Task: estimate the r²SCAN result for BiN2Sc4Sn (space group #187).
Answer: theoretical band-gap energy (incl. SOC) 0.00 eV

Q: What does r²SCAN+rVV10 give for K2SeTe2Tl2 (space group #12)?
A: The theoretical band-gap energy (incl. SOC) is 0.00 eV.

Q: What does r²SCAN give for Fe4Ti5W (space group #123)?
A: The theoretical band-gap energy (incl. SOC) is 0.00 eV.

Task: estimate the HSE result for Mg2Sb (space group #139).
Answer: theoretical band-gap energy (incl. SOC) 0.00 eV

Task: estimate the r²SCAN+rVV10 result for Cs3NpS8U3 (space group #166).
Answer: theoretical band-gap energy (incl. SOC) 0.00 eV

Q: What does r²SCAN give for Au2In3Sn (space group #160)?
A: The theoretical band-gap energy (incl. SOC) is 0.00 eV.

Q: What does r²SCAN give for Hf6Sb2Zn (space group #189)?
A: The theoretical band-gap energy (incl. SOC) is 0.00 eV.

Task: estimate the r²SCAN+rVV10 result for MgNp3Rb3S8 (space group #12).
Answer: theoretical band-gap energy (incl. SOC) 0.00 eV